Relaxed structures from a DFT study of Al on In's site at the P core of the 90° Shockley partial in InP (F-43m)

They can include metastable forms and reference structures, such as a clean host or a free molecule. Learned potentials proposed many of the starting structures, and made any amorphous part.

The defect in the dipole's cell (AlIn287P288), relaxed in r2SCAN:
576
Lattice="20.4103 -20.5032 0.021 22.9027 20.5032 -0.0398 0 0 16.707" pbc="T T T"
P 16.272 -14.096 0.013
In 18.695 -13.24 0.011
P 11.415 -10.679 0.028
P 18.673 -10.679 0.006
P 21.14 -7.262 0.002
In 8.952 -6.368 0.019
In 23.55 -6.397 -0.001
In 30.699 -6.429 0.019
P 30.775 -3.86 0
P 37.689 -3.925 0.003
P 8.853 -3.813 0.017
P 23.705 -3.835 -0.006
In 3.963 -2.979 0.009
In 18.935 -2.987 -0.005
In 1.103 0.427 0.006
In 8.184 0.405 0.035
P 36.861 2.93 0.009
P 22.071 2.991 -0.015
In 39.28 3.849 -0.018
In 17.376 3.9 -0.009
In 24.485 3.869 -0.018
P 17.44 6.444 0.001
P 24.597 6.423 -0.008
In 34.301 7.239 0.004
In 19.83 7.282 -0.008
In 27.017 7.27 -0.001
P 12.646 9.789 -0.018
P 19.84 9.834 0.001
P 27.052 9.83 -0.005
In 15.04 10.622 0.027
In 22.235 10.694 -0.01
In 29.474 10.681 0.011
P 29.441 13.244 -0.012
P 22.181 13.252 -0.015
In 17.388 14.028 -0.002
In 24.586 14.106 -0.019
P 24.452 16.662 -0.036
In 19.635 17.494 -0.026
P 3.528 -0.442 0.068
In 31.86 3.744 0.143
P 31.883 6.33 0.055
P 15.006 13.17 0.08
In 14.548 0.592 0.194
In 33.168 -3.07 0.294
P 33.851 -0.588 0.986
In 12.057 0.593 1.461
P 35.953 -0.616 1.776
P 12.756 -3.721 1.929
In 12.674 -6.3 2.031
P 30.197 -0.447 1.998
In 25.399 0.449 1.984
In 40.842 0.448 2.044
P 11.424 3.037 2.011
In 6.753 3.895 2.032
In 13.786 3.94 2.044
In 9.062 7.28 2.027
P 22.835 20.057 2.05
P 17.619 -17.507 2.096
In 20.032 -16.647 2.099
P 19.911 -14.093 2.095
P 27.079 -14.061 2.066
In 15.014 -13.285 2.103
In 22.318 -13.238 2.092
P 15.03 -10.701 2.096
P 22.288 -10.68 2.088
P 29.446 -10.68 2.074
In 31.856 -9.902 2.083
In 10.215 -9.767 2.119
In 17.458 -9.831 2.096
In 24.688 -9.814 2.087
P 31.843 -7.363 2.085
P 17.518 -7.263 2.1
P 24.732 -7.256 2.083
P 10.233 -7.181 2.105
In 19.945 -6.406 2.091
In 27.132 -6.403 2.081
P 5.221 -3.817 2.109
P 20.106 -3.845 2.095
P 27.259 -3.84 2.071
In 36.504 -3.131 2.101
In 22.531 -2.966 2.076
In 29.659 -2.998 2.092
In 7.646 -2.915 2.143
In 15.284 -2.929 2.058
P 15.911 -0.442 2.115
P 22.959 -0.425 2.054
In 4.78 0.43 2.133
In 18.284 0.424 2.104
P 4.388 2.976 2.073
P 18.506 2.982 2.08
P 25.704 2.997 2.058
In 35.496 3.672 2.094
In 28.154 3.833 2.067
In 20.898 3.855 2.079
P 35.489 6.281 2.076
P 21.003 6.412 2.083
P 28.239 6.397 2.081
P 13.839 6.475 2.079
In 30.677 7.231 2.137
In 16.243 7.262 2.091
In 23.403 7.282 2.083
P 16.243 9.809 2.113
P 23.435 9.842 2.082
P 30.707 9.814 2.1
In 18.633 10.662 2.092
In 25.846 10.7 2.083
P 18.583 13.215 2.093
P 25.811 13.261 2.074
In 20.969 14.086 2.077
In 28.229 14.126 2.079
P 20.835 16.642 2.061
In 23.223 17.511 2.053
In 34.227 -6.552 2.215
P 7.234 -0.377 2.253
P 32.987 2.722 2.27
P 34.169 -4.016 2.389
Al 32.352 0.393 2.596
P 12.321 -0.42 3.854
In 28.873 0.439 4.005
In 37.087 0.426 4.004
In 11.647 -2.885 4.088
P 26.485 -0.432 4.11
P 39.563 -0.437 4.063
P 14.922 2.972 4.118
P 7.873 3.104 4.142
In 39.28 3.838 4.135
In 10.264 3.937 4.11
P 10.254 6.48 4.117
P 24.435 16.649 4.146
In 19.634 17.526 4.137
P 21.224 -17.518 4.185
In 23.626 -16.66 4.186
P 16.272 -14.107 4.184
P 23.505 -14.105 4.18
In 18.694 -13.247 4.181
In 25.9 -13.248 4.172
P 11.419 -10.69 4.197
P 18.677 -10.687 4.178
P 25.855 -10.695 4.172
In 28.251 -9.866 4.166
In 13.832 -9.773 4.174
In 21.091 -9.83 4.176
P 21.146 -7.27 4.173
P 28.255 -7.322 4.169
P 13.862 -7.188 4.152
In 30.667 -6.584 4.179
In 16.313 -6.367 4.183
In 23.551 -6.398 4.168
In 9.032 -6.238 4.196
P 30.668 -4.057 4.152
P 37.698 -3.901 4.2
P 16.436 -3.803 4.189
P 23.701 -3.841 4.161
P 9.067 -3.632 4.201
In 3.937 -2.99 4.188
In 18.904 -2.965 4.176
In 26.107 -2.977 4.153
P 3.534 -0.447 4.177
P 19.371 -0.434 4.232
In 1.13 0.434 4.155
In 14.718 0.399 4.192
In 21.801 0.437 4.172
P 22.086 2.99 4.162
P 29.341 2.96 4.181
P 36.839 2.966 4.157
In 17.31 3.83 4.16
In 24.501 3.861 4.151
P 31.882 6.317 4.238
P 17.406 6.39 4.178
P 24.614 6.423 4.163
In 19.801 7.25 4.171
In 34.304 7.224 4.167
In 12.651 7.288 4.166
In 27.032 7.285 4.166
P 12.639 9.828 4.171
P 19.826 9.806 4.176
P 27.079 9.853 4.166
In 15.048 10.614 4.21
In 22.221 10.678 4.171
In 29.504 10.73 4.177
P 22.173 13.236 4.165
P 29.51 13.312 4.161
In 17.391 14.046 4.186
In 24.575 14.094 4.16
In 31.842 3.729 4.325
P 15.024 13.155 4.263
In 32.95 -3.086 4.446
In 8.357 0.586 4.383
P 32.297 -0.565 4.956
In 10.844 0.586 5.651
P 30.243 -0.607 5.895
In 29.616 -3.099 6.217
P 36.142 -0.503 6.15
In 40.815 0.434 6.156
In 25.385 0.461 6.229
P 11.429 3.036 6.174
In 20.888 3.841 6.246
In 13.819 3.856 6.221
In 28.122 3.862 6.244
P 13.833 6.414 6.236
In 9.064 7.277 6.218
P 25.802 13.244 6.246
In 28.218 14.104 6.243
P 20.83 16.654 6.229
In 23.219 17.524 6.231
P 22.845 20.074 6.199
P 17.594 -17.517 6.267
In 20.014 -16.661 6.271
P 19.9 -14.103 6.272
P 27.08 -14.065 6.273
In 15.069 -13.223 6.273
In 22.31 -13.249 6.269
P 15.053 -10.657 6.259
P 22.279 -10.689 6.267
P 29.448 -10.678 6.257
In 31.852 -9.874 6.284
In 10.218 -9.771 6.283
In 17.48 -9.814 6.265
In 24.678 -9.824 6.257
P 17.534 -7.254 6.256
P 24.716 -7.268 6.259
P 31.843 -7.332 6.293
P 10.233 -7.183 6.28
In 19.958 -6.402 6.259
In 27.118 -6.436 6.259
In 12.673 -6.301 6.264
P 27.219 -3.879 6.25
P 5.201 -3.846 6.266
P 20.115 -3.847 6.251
P 12.745 -3.717 6.27
In 36.507 -3.052 6.277
In 22.539 -2.973 6.251
In 7.613 -2.922 6.267
In 15.252 -2.913 6.299
P 6.989 -0.435 6.317
P 22.975 -0.436 6.253
In 4.62 0.424 6.301
In 18.126 0.431 6.305
P 4.379 2.982 6.26
P 18.484 2.978 6.253
P 25.688 3.007 6.25
In 35.632 3.842 6.287
In 6.754 3.887 6.258
P 20.999 6.402 6.257
P 28.232 6.419 6.262
P 35.554 6.402 6.259
In 16.227 7.245 6.268
In 23.401 7.269 6.251
In 30.67 7.252 6.301
P 16.239 9.795 6.295
P 23.432 9.829 6.256
P 30.704 9.828 6.269
In 18.631 10.649 6.264
In 25.844 10.684 6.254
P 18.59 13.201 6.265
In 20.969 14.094 6.25
In 34.229 -6.511 6.358
P 15.665 -0.376 6.415
P 33.213 2.935 6.434
P 34.178 -3.962 6.466
In 33.847 0.454 6.764
P 10.573 -0.437 8.029
P 26.668 -0.428 8.245
In 29.16 0.443 8.166
In 37.36 0.409 8.187
In 25.892 -13.202 8.346
P 25.871 -10.651 8.348
In 28.275 -9.818 8.342
P 28.302 -7.262 8.35
P 13.897 -7.229 8.329
In 16.338 -6.395 8.35
In 23.551 -6.396 8.349
P 16.491 -3.841 8.344
P 23.708 -3.834 8.341
In 18.937 -2.985 8.346
In 26.116 -2.955 8.33
In 11.272 -2.905 8.261
P 19.375 -0.451 8.34
P 39.743 -0.452 8.29
In 21.78 0.441 8.321
P 7.93 2.981 8.324
P 22.072 2.991 8.339
P 29.396 2.984 8.305
P 15.001 3.106 8.333
In 10.291 3.893 8.274
In 17.376 3.9 8.346
In 24.487 3.867 8.337
In 39.29 3.855 8.331
P 10.252 6.441 8.299
P 24.6 6.422 8.346
In 12.653 7.249 8.323
In 19.83 7.283 8.347
P 12.645 9.793 8.335
P 27.054 9.829 8.349
In 22.235 10.695 8.345
P 29.442 13.243 8.34
P 22.181 13.253 8.341
In 17.388 14.025 8.349
In 24.586 14.106 8.335
P 24.451 16.662 8.319
In 19.635 17.495 8.326
P 21.212 -17.521 8.362
In 23.611 -16.659 8.364
P 16.279 -14.089 8.366
P 23.508 -14.099 8.358
In 18.7 -13.236 8.363
P 11.418 -10.667 8.379
P 18.676 -10.675 8.359
In 13.845 -9.799 8.355
In 21.092 -9.821 8.355
P 21.142 -7.26 8.353
In 8.953 -6.368 8.371
In 30.7 -6.426 8.369
P 30.78 -3.858 8.353
P 37.69 -3.93 8.355
P 8.853 -3.813 8.37
In 3.962 -2.979 8.363
P 3.527 -0.442 8.423
In 1.102 0.427 8.363
In 8.183 0.405 8.389
P 36.875 2.94 8.355
P 17.44 6.445 8.356
P 31.886 6.36 8.395
In 27.02 7.27 8.353
In 34.308 7.254 8.352
P 19.839 9.835 8.356
In 15.037 10.632 8.38
In 29.476 10.679 8.361
P 14.999 13.184 8.431
In 14.549 0.592 8.548
In 31.87 3.782 8.471
In 33.181 -3.083 8.636
P 33.918 -0.61 9.228
In 12.058 0.594 9.815
P 35.985 -0.625 10.096
P 12.758 -3.719 10.282
P 30.054 -0.494 10.348
In 25.402 0.447 10.331
P 19.91 -14.094 10.449
P 27.079 -14.061 10.419
In 22.317 -13.241 10.445
P 15.037 -10.686 10.45
P 22.285 -10.684 10.441
P 29.445 -10.68 10.427
In 31.855 -9.898 10.437
In 17.465 -9.823 10.449
In 24.684 -9.821 10.44
P 31.841 -7.359 10.44
P 24.721 -7.265 10.436
In 19.948 -6.403 10.443
In 27.12 -6.42 10.434
In 12.676 -6.297 10.385
P 27.229 -3.861 10.422
P 20.107 -3.843 10.446
In 22.532 -2.966 10.425
In 29.624 -3.036 10.439
In 15.286 -2.928 10.411
P 22.961 -0.426 10.403
In 40.838 0.449 10.406
P 4.387 2.976 10.427
P 11.424 3.038 10.364
P 18.508 2.982 10.433
P 25.712 2.995 10.411
In 35.542 3.724 10.442
In 28.164 3.827 10.422
In 6.752 3.895 10.385
In 13.786 3.942 10.398
In 20.899 3.854 10.433
P 35.507 6.32 10.428
P 21.005 6.412 10.437
P 28.244 6.394 10.434
P 13.838 6.476 10.432
In 9.062 7.28 10.38
In 16.242 7.266 10.443
In 23.405 7.281 10.437
P 23.436 9.841 10.436
In 18.632 10.663 10.446
In 25.847 10.7 10.437
P 18.581 13.216 10.448
P 25.811 13.261 10.428
In 20.967 14.087 10.432
In 28.23 14.124 10.433
P 20.832 16.643 10.417
In 23.221 17.512 10.407
P 22.832 20.058 10.408
P 17.618 -17.506 10.451
In 20.031 -16.648 10.453
In 15.03 -13.264 10.456
In 10.217 -9.763 10.473
P 17.521 -7.256 10.452
P 10.234 -7.177 10.458
P 5.222 -3.818 10.463
In 36.507 -3.136 10.454
In 7.646 -2.916 10.497
P 15.914 -0.441 10.469
In 4.778 0.429 10.488
In 18.288 0.424 10.457
In 30.678 7.239 10.489
P 16.24 9.814 10.465
P 30.708 9.82 10.453
In 34.222 -6.539 10.571
P 7.233 -0.378 10.607
P 33.034 2.886 10.612
P 34.161 -4 10.758
In 32.355 0.417 10.996
P 12.323 -0.42 12.208
In 11.648 -2.885 12.442
P 39.543 -0.437 12.42
In 28.832 0.433 12.381
In 37.059 0.425 12.363
P 21.222 -17.519 12.541
In 23.624 -16.661 12.54
P 16.272 -14.106 12.539
P 23.503 -14.107 12.534
In 25.898 -13.252 12.525
In 18.694 -13.248 12.536
P 18.676 -10.688 12.532
P 25.851 -10.699 12.526
In 28.248 -9.873 12.52
In 13.835 -9.767 12.529
In 21.09 -9.832 12.53
P 21.141 -7.273 12.527
P 28.247 -7.33 12.523
P 13.864 -7.183 12.507
In 30.658 -6.592 12.535
In 16.315 -6.365 12.537
In 23.545 -6.403 12.522
P 30.642 -4.067 12.512
P 16.439 -3.801 12.542
P 23.689 -3.846 12.515
In 3.937 -2.991 12.541
In 18.907 -2.965 12.529
In 26.092 -2.984 12.508
P 3.531 -0.448 12.533
P 26.451 -0.438 12.476
In 1.126 0.433 12.513
In 14.72 0.399 12.545
In 21.807 0.435 12.527
P 14.922 2.972 12.471
P 22.089 2.988 12.515
P 29.356 2.95 12.535
P 36.841 2.969 12.514
P 7.873 3.104 12.495
In 17.31 3.83 12.512
In 39.282 3.837 12.492
In 10.264 3.938 12.463
In 24.505 3.857 12.504
P 17.406 6.39 12.529
P 24.617 6.42 12.516
P 10.254 6.481 12.471
In 34.309 7.236 12.524
In 12.65 7.289 12.519
In 19.801 7.25 12.523
In 27.036 7.283 12.519
P 12.637 9.83 12.524
P 19.826 9.807 12.529
P 27.081 9.851 12.52
In 22.221 10.678 12.524
In 29.505 10.728 12.534
P 22.172 13.236 12.518
P 29.511 13.31 12.516
In 17.387 14.046 12.542
In 24.575 14.094 12.513
P 24.434 16.65 12.5
In 19.63 17.527 12.492
P 11.422 -10.68 12.553
In 9.032 -6.238 12.551
P 37.694 -3.9 12.558
P 9.067 -3.632 12.555
P 19.375 -0.434 12.585
P 31.88 6.349 12.603
In 15.046 10.618 12.563
P 15.019 13.159 12.617
In 8.358 0.586 12.735
In 31.848 3.77 12.696
In 32.927 -3.122 12.839
P 32.253 -0.634 13.479
In 10.845 0.586 14.004
P 30.174 -0.629 14.293
P 36.095 -0.504 14.516
In 40.799 0.431 14.513
P 11.429 3.036 14.527
P 17.59 -17.519 14.626
In 20.011 -16.663 14.627
P 19.897 -14.105 14.628
P 27.079 -14.066 14.627
In 22.307 -13.252 14.624
In 15.067 -13.225 14.627
P 15.052 -10.659 14.613
P 22.275 -10.693 14.621
P 29.447 -10.68 14.612
In 31.851 -9.876 14.639
In 10.218 -9.771 14.641
In 17.479 -9.816 14.619
In 24.674 -9.83 14.612
P 17.532 -7.256 14.611
P 24.706 -7.276 14.614
P 31.841 -7.334 14.649
P 10.233 -7.184 14.636
In 19.956 -6.404 14.614
In 27.107 -6.45 14.614
In 12.674 -6.302 14.62
P 27.189 -3.895 14.609
P 5.201 -3.847 14.62
P 20.113 -3.848 14.607
P 12.745 -3.717 14.624
In 29.579 -3.122 14.582
In 22.537 -2.975 14.61
In 36.501 -3.05 14.634
In 7.613 -2.922 14.62
P 22.971 -0.437 14.615
In 25.379 0.461 14.602
P 4.379 2.982 14.614
P 18.484 2.977 14.605
P 25.69 3.006 14.605
In 20.889 3.84 14.598
In 35.628 3.838 14.644
In 6.754 3.886 14.611
In 13.819 3.856 14.573
In 28.126 3.858 14.595
P 13.832 6.413 14.589
P 20.999 6.401 14.609
P 28.232 6.416 14.617
P 35.551 6.399 14.616
In 16.227 7.243 14.62
In 9.064 7.275 14.572
In 23.401 7.268 14.602
P 16.24 9.793 14.645
P 23.432 9.828 14.608
P 30.704 9.829 14.631
In 18.631 10.649 14.617
In 25.844 10.684 14.607
P 18.589 13.203 14.619
P 25.802 13.243 14.599
In 20.968 14.095 14.603
In 28.218 14.103 14.597
P 20.828 16.655 14.583
In 23.217 17.524 14.585
P 22.834 20.073 14.554
In 34.23 -6.521 14.722
In 15.253 -2.913 14.653
P 6.99 -0.435 14.67
In 4.621 0.423 14.654
In 18.127 0.43 14.658
In 30.667 7.253 14.674
P 34.181 -3.974 14.846
P 15.666 -0.377 14.768
P 33.209 2.932 14.802
In 33.813 0.454 15.212
P 10.574 -0.437 16.382
In 11.272 -2.905 16.614
P 39.721 -0.455 16.648
P 26.673 -0.43 16.617
In 29.163 0.435 16.552
In 37.328 0.398 16.55
In 10.291 3.892 16.627
P 21.213 -17.522 16.715
In 23.612 -16.659 16.717
P 23.508 -14.099 16.712
In 25.892 -13.202 16.7
P 25.871 -10.652 16.701
In 13.841 -9.806 16.71
In 21.089 -9.823 16.71
In 28.275 -9.819 16.697
P 28.302 -7.263 16.704
P 13.895 -7.235 16.684
In 16.336 -6.398 16.704
P 16.489 -3.844 16.699
In 26.113 -2.955 16.695
P 19.372 -0.452 16.696
In 21.775 0.441 16.679
P 7.931 2.98 16.677
P 29.381 2.979 16.663
P 15.001 3.106 16.686
P 10.252 6.44 16.653
In 12.653 7.246 16.676
